an isolated pair of neutral He and Li atoms, lowest electronic state found, relative to the separate atoms
functional: scalar-relativistic r2SCAN
remark: not checked against measurements
interaction energy at a separation of 0.25 Å: 137.5 eV
interaction energy at a separation of 0.3 Å: 101.5 eV
interaction energy at a separation of 0.35 Å: 77.27 eV
interaction energy at a separation of 0.4 Å: 59.83 eV
interaction energy at a separation of 0.45 Å: 46.73 eV
interaction energy at a separation of 0.5 Å: 36.65 eV